Computed values

IrPd3Ge2Si2 (Pm, #6), bismuth at the germanium position (site 1 of 2), 1 out of 8; r2SCAN; cell parameter a 5.658 angstrom; b-axis length 3.556 angstrom; c lattice constant 6.248 angstrom; average nearest-neighbor distance at the 8-coordinate dopant site 2.776 angstrom; atomic volume change ΔΩ/Ω0 2.773 %
Ba5Sb4 (P21/c, #14); HSE06; calculated maximum gap around the Fermi energy 0.681 eV; calculated energy gap between occupied and unoccupied states 0.681 eV
Y2Ni2Cu3 (C2/m, #12); BEEF-vdW (remark: doubtful: it includes the strain energy of another functional's geometry); E_f -0.28 eV per atom
copper germanium telluride (Cu2GeTe3) (Cmc21, #36); r2SCAN; calculated density 6.015 g/cm^3; mean nearest-neighbour distance 2.568 angstrom; cell parameter a 12.64 angstrom; b-axis length 7.288 angstrom; c lattice constant 6.982 angstrom; mean nearest-neighbour (NN) distance of tellurium for a coordination number of 4 2.593 angstrom; vs measured: Cu2GeTe3 (phase not stated): density 5.92 g/cm³
Nb3Al2 (P4/mbm, #127), (100)-oriented surface, film thickness 17.4 Å; HSE06; calculated band-gap energy 0.00 eV
Cr2NiB2 (Immm); PBEsol; K0 305 GPa
delafossite copper(I) aluminate (R-3m, #166), iridium at the aluminum position, 1 out of 7; B1WC; calculated maximum gap around the Fermi energy 3.030 eV; calculated energy gap between occupied and unoccupied states 3.030 eV
Ti3Pt3Ge2Si (Imm2, #44), neutral germanium on the titanium site (site 1 of 2), supercell size: 36 atoms, reference: pure elements; r2SCAN; formation enthalpy 2.64 eV
SrAuSbSe3 (P21/m, #11), neutral vacant gold site, 24-site supercell; LDA; density of states within about 0.4 eV of the Fermi energy 0.117 states/eV per atom
Zr8Ti15VMo8 (I4mm, #107); r²SCAN+D3(BJ)-ATM+SOC; density of states within about 0.4 eV of the Fermi energy 1.336 states/eV per atom
Pt2Ni2Cu2Al9 (P-3m1, #164), gallium at the aluminum position (next to 6 Ni), 1 out of 27; r²SCAN+SOC; density of states within about 0.4 eV of the Fermi energy 0.197 states/eV per atom
CaInAlF6 (P312, #149), neutral copper interstitial defect, supercell size: 27 atoms, reference: pure elements; MACE-MPA-0 (machine-learned potential); formation enthalpy 2.26 eV
MgHfNi2 (P4/mmm); PBEsol; calculated band-gap energy 0.00 eV
Ga6Te5Se (Cm, #8); PBEsol+D3(BJ); calculated minimum vertical band gap 0.851 eV
Pd4CuIn (C2/m, #12); LDA (VWN); density of states within about 0.2 eV of the Fermi energy 0.450 states/eV per atom
Hf7TiC8 (C2/m, #12), neutral titanium on the hafnium site (site 1 of 4), supercell size: 32 atoms, reference: pure elements; r2SCAN; formation enthalpy 0.50 eV
SrGaSi (I41md, #109); AM05; density of states within about 0.4 eV of the Fermi energy 0.432 states/eV per atom
HgZn2SSe2 (I-4m2, #119), neutral mercury on the selenium site, 30-site supercell; HSE12; calculated maximum gap around the Fermi energy 1.180 eV; calculated energy gap between occupied and unoccupied states 1.180 eV
Ba4CaF10 (I4/m, #87); PET-MAD-S 1.6 (machine-learned potential); E_f -4.20 eV per atom
MnNi5Al2 (I4/mmm); r2SCAN; total magnetic moment per atom 0.60 μB per atom
Hf6Sb2As (P-62m, #189), (10-10)-oriented surface, film thickness 12.9 Å; HSE06 (remark: doubtful: it includes the strain energy of another functional's geometry); surface energy σ 1.37 J/m²
Ba2CaAl2P4 (C2/m, #12); r2SCAN (remark: doubtful); harmonic mean of the directional hole effective masses 0.791 mₑ
Cd2GeAs4 (Pnma, #62); SCAN (remark: doubtful: the k-points may have missed a band edge, or a crossing of bands); calculated maximum gap around the Fermi energy 0.449 eV; calculated energy gap between occupied and unoccupied states 0.449 eV
Sb2SeTe2 (P2/m); LDA (remark: doubtful: it includes the strain energy of another functional's geometry); E_f -0.14 eV per atom